DFT results

Cu2ZnGeTeS3 (Cm); SevenNet-0 (machine-learned potential); atomic volume: 21.1 Å3/atom